Calculated properties

| Formula | Space group | Case | Theory | Remark | Surface formation energy [J/m^2] |
|---|---|---|---|---|---|
| GaCr5 | P-3m1 | (11-20) slab | r²SCAN | - | 2.20 |
| CdCu2GeTe3Se | Cm | (100) slab | r²SCAN | may be polar | 0.40 |
| RuV2B2 | Cmmm | (010) slab | r²SCAN | - | 3.51 |
| MgHgSn2P4 | I-4 | (103) surface | r²SCAN | may be polar | 0.73 |
| LHO pyrochlore | - | (331) slab | r²SCAN | - | 1.33 |
| Al5Sc3O12 | Ia-3d | (110) slab | r²SCAN | - | 2.19 |
| GaZr2 | I4/mcm | (101) slab | r²SCAN | - | 1.80 |
| Hf2NiGa3 | Cm | (010) surface, no spin | r²SCAN | - | 1.81 |
| ZnCo3B2 | C2/m | (11-2) slab | r²SCAN | - | 2.24 |
| NbHfC2 | R-3m | (10-14) slab | r²SCAN | - | 1.67 |
| PtCaSb | Pnma | (101) slab | r2SCAN+rVV10 | - | 0.95 |
| Sn6Rh4Mn | I-42m | (31-2) slab | r²SCAN | - | 1.18 |
| Rh5CaAs3 | Cmcm | (011) slab | r²SCAN | - | 1.28 |
| strontium orthoborate | R-3c | (10-14) slab | r²SCAN | - | 0.75 |
| Ir5Fe | Cmmm | (130) slab | r2SCAN+rVV10 | - | 3.37 |
| TiCu3 | Pmmn | (102) surface | r²SCAN | - | 2.09 |